First-principles data

SrCa2Sb2 (space group P-3m1); r²SCAN+rVV10; mass density 3.80 g/cm3; decomposition energy ΔE_d (compound minus competing phases) -13 meV/atom; cohesion energy 3.64 eV/atom
Mn₄AlB₄ (space group Immm, no. 71); r²SCAN; mass density 5.85 g/cm3; decomposition energy ΔE_d (compound minus competing phases) 35 meV/atom; cohesion energy 4.98 eV/atom; electronic density of states at the Fermi level N(E_F) 0.41 per eV per atom
Rb₃LuGe₃O₉ (space group P1, no. 1); r²SCAN; mass density 4.85 g/cm3; decomposition energy ΔE_d (compound minus competing phases) -36 meV/atom; cohesion energy 4.99 eV/atom
Tm₂AlB₆ (space group Pbam, no. 55); r²SCAN; mass density 7.62 g/cm3; decomposition energy ΔE_d (compound minus competing phases) -5 meV/atom; electronic density of states at the Fermi level N(E_F) 0.19 per eV per atom
CaAcBC2 (space group P21/m); r²SCAN; mass density 5.67 g/cm3; cohesion energy 5.70 eV/atom
Zr₂Cu₂Zn (space group P4/mbm, no. 127); r²SCAN; mass density 7.37 g/cm3; decomposition energy ΔE_d (compound minus competing phases) 49 meV/atom; cohesion energy 4.32 eV/atom; electronic density of states at the Fermi level N(E_F) 0.83 per eV per atom
Ti₃O (space group P6₃22, no. 182); r²SCAN; mass density 4.87 g/cm3; decomposition energy ΔE_d (compound minus competing phases) -11 meV/atom; electronic density of states at the Fermi level N(E_F) 0.82 per eV per atom
Tc₇CuSi₁₃ (space group Cc, no. 9); r²SCAN; mass density 6.38 g/cm3; decomposition energy ΔE_d (compound minus competing phases) 95 meV/atom; cohesion energy 5.59 eV/atom
ThRh₂Ge₂ (space group I4/mmm, no. 139); r²SCAN; mass density 10.69 g/cm3; cohesion energy 5.84 eV/atom; electronic density of states at the Fermi level N(E_F) 0.642 per eV per atom
PbLaO₂Br (space group Cmcm, no. 63); r²SCAN; mass density 7.07 g/cm3; decomposition energy ΔE_d (compound minus competing phases) 14 meV/atom; cohesion energy 5.22 eV/atom
Ca₂HgO₂Cl₂ (space group C2/m, no. 12); r²SCAN+rVV10; mass density 4.47 g/cm3; decomposition energy ΔE_d (compound minus competing phases) -26 meV/atom; cohesion energy 4.28 eV/atom
Na₂AsH (space group Cmcm, no. 63); r²SCAN; mass density 2.33 g/cm3; decomposition energy ΔE_d (compound minus competing phases) -38 meV/atom
BeV₂O₆ (space group C2, no. 5); r²SCAN; mass density 3.26 g/cm3; decomposition energy ΔE_d (compound minus competing phases) 32 meV/atom; cohesion energy 5.91 eV/atom
ScZr₂Te (space group I-4, no. 82); r²SCAN; mass density 6.41 g/cm3; decomposition energy ΔE_d (compound minus competing phases) 27 meV/atom; cohesion energy 5.06 eV/atom; electronic density of states at the Fermi level N(E_F) 0.61 per eV per atom
Cs2AgInP2 (space group Ibam); r²SCAN+rVV10; mass density 4.95 g/cm3; decomposition energy ΔE_d (compound minus competing phases) 23 meV/atom; cohesion energy 2.87 eV/atom
Sc₂RuOs (space group Fm-3m, no. 225); r²SCAN; mass density 9.66 g/cm3; decomposition energy ΔE_d (compound minus competing phases) 58 meV/atom; cohesion energy 6.07 eV/atom; electronic density of states at the Fermi level N(E_F) 1.00 per eV per atom
Na₂Sr(CO₃)₂ (space group R-3, no. 148); r²SCAN; mass density 2.98 g/cm3; decomposition energy ΔE_d (compound minus competing phases) 37 meV/atom; cohesion energy 5.40 eV/atom
bismuth telluroiodide (space group Pnma, no. 62); r²SCAN+rVV10; mass density 6.92 g/cm3; decomposition energy ΔE_d (compound minus competing phases) 34 meV/atom; cohesion energy 2.54 eV/atom; vs experiment: BiTeI (P3m1): density 6.91 g/cm³ (experimental density)
TiVN₃ (space group Cc, no. 9); r²SCAN; mass density 3.13 g/cm3; cohesion energy 5.85 eV/atom
tin telluride (space group P6₃/mmc, no. 194); r²SCAN+rVV10; mass density 6.37 g/cm3; decomposition energy ΔE_d (compound minus competing phases) 34 meV/atom; cohesion energy 3.23 eV/atom; electronic density of states at the Fermi level N(E_F) 0.02 per eV per atom; vs experiment: SnTe (Fm-3m): cohesive energy 568 kJ/mol, or 2.94 eV per atom (heats of formation); SnTe (cubic, Fm-3m): density 6.445 g/cm³ (298 K)
La2CuTaN4 (space group P4/mmm); r²SCAN; mass density 7.55 g/cm3; decomposition energy ΔE_d (compound minus competing phases) 100 meV/atom; cohesion energy 6.08 eV/atom
LiMg2Ge (space group Fm-3m); r²SCAN; mass density 2.86 g/cm3; decomposition energy ΔE_d (compound minus competing phases) 196 meV/atom; cohesion energy 2.35 eV/atom; electronic density of states at the Fermi level N(E_F) 0.49 per eV per atom
Ba₂Cu₃Ag (space group Pmm2, no. 25); r²SCAN; mass density 6.12 g/cm3; decomposition energy ΔE_d (compound minus competing phases) 51 meV/atom; cohesion energy 3.16 eV/atom; electronic density of states at the Fermi level N(E_F) 0.41 per eV per atom
Ni₂CoMnO₆ (space group R3, no. 146); r²SCAN+U; mass density 5.82 g/cm3; decomposition energy ΔE_d (compound minus competing phases) 38 meV/atom